When ZnInAsTe (space group R3m) (temperature: 300, mass of: Te, mass: 79.0) is calculated with Boltzmann equation in r2SCAN+rVV10, with Te's mass set to 79, the average lattice thermal conductivity at 300 K (BTE, r2SCAN) with the atomic mass of one element changed is 13.17 W/(m K), the maximum directional κ_L at 300 K from the r2SCAN phonon Boltzmann transport equation with one element's mass modified is 14.12 W/(m K), the smallest principal component of the lattice thermal conductivity tensor at 300 K from the Boltzmann transport equation with r²SCAN and a modified mass for one element is 11.26 W/(m K), the ratio of κ_ph along the most conductive direction to that along the least conductive at 300 K with one element assigned a different mass (Boltzmann transport, r²SCAN meta-GGA) is 1.25, the mean phonon thermal conductivity of the isotopically pure crystal at 300 K from the Boltzmann transport equation in r2SCAN, with the mass of one element altered is 13.37 W/(m K) and the average phonon linewidth-to-frequency ratio at 300 K from the r2SCAN Boltzmann transport equation with the mass of one element modified is 1.30 %.

We ran DFT (r2SCAN) on a (211) slab of Mn3Co4Al (space group I4/mmm) and found that its vacuum work function is 4.04 eV.

When a (211) slab of AgBS2 (space group I-42d) is calculated with DFT (r2SCAN), the γ_surf is 0.33 J/m2.

We ran DFT (r2SCAN) on a (210) slab of D03 triiron silicide and found that its vacuum work function is 4.34 eV.